Computed values

r2SCAN run on tetragonal BeZnSi₂As₄ [I4̄] finished: lattice thermal conductivity in its best direction at 300 K by the Boltzmann equation in r2SCAN = 40.61 W/(m K)